| Crystal | Theory | Remark | Zr-Cl separation at the saddle point for the dissociating bond [Å] | dTS(Al-Cl), forming bond [Å] | Magnitude of the imaginary vibrational wavenumber at the saddle point, slab kept rigid [cm⁻¹] | Q_ads^TS (Bader, net) [e] |
|---|---|---|---|---|---|---|
| Cl migration from adsorbed ZrCl4 to adsorbed Al(CH3CH(CH2)CH3)3 to give Al(CH3CH(CH2)CH3)3Cl* + ZrCl3* on Al-terminated D023-ZrAl3(110) | rev-vdW-DF2 | a reactant or product has no intact minimum | 3.48 | 3.27 | 15 | -1.58 |